A neutral missing gallium atom (VGa) (site 2 of 8) in Ga8TeSe6S [P3m1] (48-site supercell, all Δμ = 0 relative to the elemental phases) was studied in MACE-MPA-0+D3(BJ) (machine-learned potential), where its formation energy E_f equals 2.09 eV. Within PET-OMat-S+D3(BJ) (machine-learned potential), InGa5TeSe5 [Cm] is found to have a formation energy of -0.49 eV per atom. Within PET-OMAD-S+D3(BJ) (machine-learned potential), HfSnS4 [Pmc21] is found to have a lowest Γ-point phonon frequency excluding acoustic modes (imaginary reported as negative) of 29.93 1/cm. A freestanding sheet of Li2PdBr6 [P-31m] (1-layer) was studied in rVV10, where its E_vac − E_VBM equals 7.14 eV. A neutral missing sulfur atom (VS) (site 4 of 4) in HgZn7S4Te4 [P3m1] (48-atom host supercell) was studied in PBEsol+D3(BJ), where its theoretical ε(lowest unoccupied) − ε(highest occupied) equals 0.000 eV. FeCoPt6 [Fm-3m] was studied in DFT-PBEsol, where its bulk elastic modulus equals 259 GPa. The (110) facet of PdNiSb [F-43m] (slab thickness = 10.4 Å) was studied in DFT (LDA) (remark: doubtful: it includes the strain energy of another functional's geometry), where its γ_surf equals 1.39 J/m^2. Within DFT-PBEsol, the (110) facet of BaZn2 [Imma] (slab thickness = 6.3 Å) is found to have an electronic density of states near the Fermi level (within about 0.2 eV) of 0.850 states/eV per atom.